Simulation summary

compound	symmetry	system	method	remark	ΔE<sub>f</sub> [eV]
WMoSe<sub>2</sub>Te<sub>2</sub>	P3m1	neutral Te antisite on the Se site (next to 3 W), 24-atom supercell, referenced to the pure elements	rev-vdW-DF2	-	0.73
In<sub>7</sub>P<sub>2</sub>As<sub>5</sub>	R3m	neutral In-site vacancy (site 2 of 7), 42-atom supercell, referenced to the pure elements	DFT (PBEsol)	doubtful	3.36
SiGe	P1	neutral Ge-site vacancy (site 3 of 4), Ge-rich limit, 32-atom supercell	DFT (PBE)	doubtful: it includes the strain energy of another functional's geometry	2.52
CdSiMoO6	P312	neutral O vacancy, 27-atom cell, from the pure elements	DFT (PBEsol)	-	3.79
SnSi<sub>4</sub>C<sub>5</sub>	P3m1	neutral Si antisite on the Sn site, 40-atom supercell, referenced to the pure elements	DFT (PBE)	-	-3.16
In<sub>2</sub>AlGaO<sub>6</sub>	Cm	neutral Ga antisite on the In site (site 1 of 2), 30-atom supercell, referenced to the pure elements	DFT (PBE)	doubtful: it includes the strain energy of another functional's geometry	-0.72
2H-MoSe<sub>2</sub>	-	neutral Se antisite on the Mo site, Mo-rich limit, 24-atom supercell	PBE+D3(BJ)	-	6.10
CoNiSi<sub>4</sub>	R-3m	neutral Ni self-interstitial, 24-atom supercell, referenced to the pure elements	DFT (PBE)	doubtful: it includes the strain energy of another functional's geometry	0.88
InGa<sub>3</sub>Te<sub>2</sub>Se<sub>2</sub>	P3m1	neutral Ga antisite on the Se site (site 2 of 2), 32-atom supercell, referenced to the pure elements	PBE+D3(BJ)	doubtful	2.22
TaHfC2	P-6m2	neutral Hf vacancy, 32-atom cell, from the pure elements	DFT (PBE)	doubtful	6.54
IrO<sub>2</sub>	P4<sub>2</sub>/mnm	neutral O-site vacancy, Ir-rich limit, 24-atom supercell	DFT (PBEsol)	-	2.26
PbGe	F-43m	neutral Pb-site vacancy, Pb-rich limit, 32-atom supercell	DFT (PBE)	doubtful	0.85
W<sub>2</sub>MoN<sub>3</sub>	P-6m2	neutral N-site vacancy (next to 3 Mo and 3 W), 24-atom supercell, referenced to the pure elements	SevenNet-0 (machine-learned potential)	-	1.23
LiO	P-62m	neutral Li self-interstitial, Li-rich limit, 36-atom supercell	MACE-MPA-0 (machine-learned potential)	-	-0.67
orthorhombic HgO	-	neutral Hg-site vacancy, Hg-rich limit, 32-atom supercell	DFT-LDA	doubtful: it includes the strain energy of another functional's geometry	2.30
WMoS<sub>2</sub>Se<sub>2</sub>	P3m1	neutral W antisite on the Mo site (next to 6 Se), 36-atom supercell, referenced to the pure elements	DFT (PBE)	doubtful: it includes the strain energy of another functional's geometry	0.22